Calculated properties

amorphous In-Zn oxide (In:Zn = 1:2), In atom (with a share of the trapped electrons; neighbours O at 2.06, 2.07, 2.23 and 2.27 Å; nearest metal In at 2.66 Å; 2.91 Å from the defect) at interstitial H (charge -1; as a hydroxyl; nearest metals Zn at 2.4 Å, Zn at 2.5 Å, In at 2.9 Å, Zn at 3.0 Å and In at 3.1 Å) / r2SCAN meta-GGA (remark: not checked against measurements; a learned potential made the glass; it may ionize in a larger cell; metals trap two of the electrons, and in HSE06 such forms are almost never as stable as charge +1; includes a lasting rearrangement of the glass; without the cell's charged background, about 0.2 eV higher per unit of positive charge; with the core hole its sign may differ) / initial-state In 1s core-level shift (CLS) from the mean In binding energy in the defect-free film: 0.06 eV / In 1s binding energy shift in the initial-state approximation, relative to the same atom without the defect: 0.20 eV
gallium zinc oxide (amorphous, 5 Ga per 1 Zn), O atom (bonded to 3 Ga and 1 Zn; 3.92 Å from the defect) at interstitial H (charge -1; as H on metal; nearest metals Ga at 1.6 Å, Zn at 1.9 Å, Ga at 3.0 Å, Ga at 3.2 Å and Ga at 3.2 Å) / HSE06 on r²SCAN geometries (remark: such values missed their lab check; a learned potential made the glass; usually not the lowest form at this charge; the sign means little, as η is near 1) / C_Q (e²qQ/h) of ¹⁷O: -2.00 MHz
gas-phase oxidative addition Rh(EtCp)(CO) + H2S → RhH(EtCp)(SH)(CO) / PW6B95-D3(BJ)//ωB97X-D3(BJ) (remark: the same calculation in ωB97M-V missed its lab check on transition metals' reaction enthalpies) / ΔH_r(T = 298 K): -146.6 kJ/mol
TaN [No. 189], Cu impurity, rich limits set by the pure elements or spontaneous vacancies, ignoring other compounds / PBEsol on r²SCAN geometries (remark: not checked against measurements; may not be converged with the cell's size; this route is in doubt) / equilibrium activation energy for diffusion by the interstitial mechanism, relative to its most stable site (Ta-rich limit): 5.60 eV / equilibrium activation energy for diffusion by the interstitial mechanism, relative to its most stable site (N-rich limit): 8.29 eV
amorphous SiOₓ with x = 1.75 (modelled as Si40O70), reaction Si-Si + NH3 → Si-NH2 + H-Si of one molecule with one Si-Si bond, at one 2.35 Å bond picked as typical, with the attacked Si bonded to 3 O and 1 Si, and the leaving Si to 3 O and 1 Si at angles of 102°, 103° and 132° to the bond / rev-vdW-DF2 on r²SCAN+rVV10 geometries (remark: barely checked against measurements; the glass is a bond-switching model; other bonds change too; probably about 0.2 eV too low, to judge by coupled cluster on molecules) / reaction barrier measured from the free molecule and the empty glass: 2.40 eV / E_a (from the molecule's lowest state next to the bond): 2.89 eV
gallium zinc oxide (amorphous, 1 Ga per 5 Zn), O atom (neighbours Zn at 1.90 Å (which has 4 O), Zn at 1.91 Å (3 O), Zn at 1.94 Å (4 O), Zn at 2.07 Å (4 O); 3.23 Å from the defect) at an O vacancy holding two H (charge 0; as two H on metals; the missing O was bonded to 1 Ga and 3 Zn; nearest metals Ga at 1.8 Å, Zn at 2.0 Å, Zn at 2.7 Å, Zn at 2.8 Å and Zn at 3.1 Å) / r2SCAN meta-GGA (remark: not checked against measurements; a learned potential made the glass; with the core hole its sign may differ) / initial-state O 1s core-level shift (CLS) from the mean O binding energy in the defect-free film: -0.07 eV / O 1s binding energy shift in the initial-state approximation, relative to the same atom without the defect: 0.36 eV
the reaction Ir(acac)3* + O* → Ir(CH3C(O)CC(CH3)O)(acac)2* + OH* on Ir(211) precovered with 5.5 O per nm², 1.82 nm² cell, acac: acetylacetonate / RPBE//rev-vdW-DF2 (remark: the layer rearranges into a higher form than its reference, and a lower one may exist; the search may have missed a lower arrangement of the layer; the clean surface's cell may differ in width) / transition-state destabilization relative to the clean surface, both energies referenced to the gas (positive = less stable): 2.66 eV
Al(CH3)3 adsorbed on the Al/Cu-terminated (101) surface of θ-CuAl2 / rev-vdW-DF2 (remark: some starts fell apart, so it may be short-lived) / ΔZPVE on adsorption: 0.02 eV / net charge of the adsorbed species by Bader analysis: -0.16 e / ΔΦ (after minus before adsorption) at one adsorbate per 1.41 nm²: -0.11 eV / largest harmonic frequency of the adsorbed species: 3006 cm-1